{"compound": "gaseous BH2(NCO)", "system": "name: (isocyanato)borane", "method": "G0W0@ωB97X-D3(BJ)//ωB97X-D3(BJ)", "remark": "not checked against measurements", "binding energy of the occupied level numbered 7 from the HOMO, degenerate sets counted once [eV]": 21.1, "binding energy of the occupied level numbered 8 from the HOMO, degenerate sets counted once [eV]": 29.7, "binding energy of the occupied level numbered 9 from the HOMO, degenerate sets counted once [eV]": 34.6}
{"compound": "ZrO2:(Ge,Sn) in the polar Pca2₁ phase, on 3.12% and 3.12% of cation sites respectively", "system": "zero external stress, single Zr30GeSnO64 SQS cell, concerted ferroelectric switching by O migration across the cation layers via Pbcm", "method": "r2SCAN+rVV10", "anion switching displacement relative to the cations (mean) [angstrom]": 0.755, "anion effective charge Z_eff averaged over its displacement [e]": -2.04}
{"compound": "the reaction CH3C(CH3)CH3* → CH3C(CH2)CH3* + H* on Hf/N-terminated HfN(100)", "method": "harmonic transition-state theory on rev-vdW-DF2", "remark": "this method missed its lab check on barriers", "log10(k1/s⁻¹), forward step, T = 200 °C": 0.0, "log10(k1/s⁻¹), forward step, T = 300 °C": 2.3, "log10(k1/s⁻¹), forward step, T = 400 °C": 4.0, "log10 of the backward rate constant in site⁻¹ s⁻¹ at 300 °C and unit coverages": 3.5}
{"compound": "Al2O3(0001) (α phase, clean surface)", "system": "surface Al atom (bonded to 3 O, and to Cl of the adsorbate; 0.7 Å above the adsorbate-free surface's top heavy atom) beside intact adsorbed WOCl4, surface coverage 0.73 nm⁻²", "method": "r2SCAN on r2SCAN+rVV10 geometries", "remark": "partly dissociated, with a bond stretched by over 18%; at best metastable, as a reacted form is lower; a bond of the surface opens", "net Bader charge of the aluminum atom in the ground state [e]": 2.47, "Al Bader charge (core-hole state, incl. hole charge) [e]": 2.88}
{"compound": "baddeleyite-type hafnia", "system": "Nb-on-Hf substitution, most stable configuration of each charge state", "method": "DD-r2SCAN", "remark": "the supercell may bias an open shell's anisotropy; not checked against measurements", "linear strain dependence of the formation energy under in-plane biaxial tension on (001), defect charge -1, Fermi level pinned at the valence band edge [meV/%]": -62, "dE_f/dε (uniaxial stress ∥ [100], tensile ε > 0, q = -1, EF = E_VBM) [meV/%]": -67}
{"compound": "Cl/Si0.5Ge0.5(100)-p(2×2) (buckled dimers) at 8.2 Cl nm⁻², from the clean surface", "system": "reaction HCl(g) → Cl(surface) + 1/2 H2(g), cell area 1.23 nm²", "method": "HSE06//r2SCAN+rVV10", "remark": "r2SCAN+rVV10 missed its lab check on metals; a rebuilt layer, which a real surface needn't reach; one random arrangement of the alloy", "mean ΔE_rxn from zero up to this coverage [eV]": -1.13}
{"compound": "a rearranged form of amorphous InGaZnO4 with OH, after adsorbing 5.2 HCl per nm²", "system": "1.16 nm² cell", "method": "r2SCAN+rVV10", "remark": "a rebuilt layer, which a real surface needn't reach; from a provisional projection; one patch of a glass that a learned potential made", "average ICOHP of the intact Zn–O back bonds before surface modification (lifted surface Zn bonded to 1 added Cl) [eV]": -2.15, "bond-averaged ICOHP after modification between a lifted surface Zn bound to 1 added Cl and the O neighbours to which it is still back-bonded [eV]": -2.37}
{"compound": "reaction Al(CH3)2* → Al(CH3)* + CH3* on Al/Cu-terminated η2-CuAl(001) (axes b < c < a)", "method": "harmonic transition-state theory on RPBE//rev-vdW-DF2", "log10(k1/s⁻¹), forward step, T = 200 °C": 10.3, "log10(k1/s⁻¹), forward step, T = 300 °C": 10.8, "log10(k1/s⁻¹), forward step, T = 400 °C": 11.2, "log10 of the backward rate constant in site⁻¹ s⁻¹ at 300 °C and unit coverages": 6.2}